Task: estimate the r²SCAN on r²SCAN+rVV10 geometries result for a surface Rh atom (bonded to 9 Rh, and to W of the adsorbate; level with the adsorbate-free surface's top heavy atom) beside reacted W(CO)6 (split into C4O4W (on Rh) and 2 × CO (on Rh)) on clean (111) surface of rhodium (adsorption density 1.01 nm⁻²) (remark: other products may be lower).
Answer: Bader effective charge of rhodium in the ground state -0.22 e and net Bader charge of the core-ionized rhodium atom, core-hole charge included -0.32 e